DFT results

- TaMo7N8 [Cm], neutral Mo vacancy (site 1 of 5), 32-atom cell: DFT (PBEsol) mean outward shift of the defect site's first shell of neighbours 0.009 Å, largest shift of a host atom 0.145 Å
- K₃WS₄ [I4̄3m], V_W⁰ center, supercell size: 32 atoms: DFT (r2SCAN) mean outward shift of the defect site's first shell of neighbours 0.760 Å, largest shift of a host atom 0.760 Å
- MoIrCo₂ [P4/mmm], V_Co⁰ center, supercell size: 32 atoms: DFT (r2SCAN) (remark: doubtful) mean outward shift of the defect site's first shell of neighbours -0.018 Å, largest shift of a host atom 0.093 Å
- FrRb₃Se₂ [P4̄m2], V_Fr⁰ center, supercell size: 24 atoms: DFT (r2SCAN) mean outward shift of the defect site's first shell of neighbours 0.074 Å, largest shift of a host atom 0.291 Å
- Rb2Zn2OS2 [C2/m], neutral O vacancy, 28-atom cell: hybrid DFT (HSE06) mean outward shift of the defect site's first shell of neighbours -0.423 Å, largest shift of a host atom 0.423 Å
- HgMgTe2 [R3m], neutral Hg-on-Te antisite (next to 1 Hg and 3 Mg), 28-atom cell: DFT (r2SCAN) mean outward shift of the defect site's first shell of neighbours -0.053 Å, largest shift of a host atom 1.854 Å
- Sc₂Co₃Si [P6₃/mmc], Co_Sc⁰ center, supercell size: 36 atoms: DFT (r2SCAN) mean outward shift of the defect site's first shell of neighbours -0.048 Å, largest shift of a host atom 0.270 Å
- RuAsP [P2/m], neutral As vacancy, 24-atom cell: DFT (r2SCAN) mean outward shift of the defect site's first shell of neighbours 0.104 Å, largest shift of a host atom 0.164 Å
- 1T-PtSe₂ [P3̄m1], V_Pt⁰ center, supercell size: 27 atoms: r2SCAN+D3(BJ) (remark: doubtful: the cell, or its vacuum, may be too small for this result) mean outward shift of the defect site's first shell of neighbours 0.122 Å, largest shift of a host atom 0.440 Å
- InGaAl4P6 [P3m1], neutral P vacancy (site 6 of 6), 36-atom cell: DFT (r2SCAN) mean outward shift of the defect site's first shell of neighbours -0.200 Å, largest shift of a host atom 0.751 Å
- CdAs₂ [Pna2₁], V_As⁰ center (site 2 of 2), supercell size: 24 atoms: DFT (r2SCAN) mean outward shift of the defect site's first shell of neighbours -0.066 Å, largest shift of a host atom 0.467 Å
- SrCuGa₆ [P4/mmm], V_Ga⁰ center (next to 5 Ga), supercell size: 32 atoms: DFT (r2SCAN) mean outward shift of the defect site's first shell of neighbours -0.205 Å, largest shift of a host atom 0.227 Å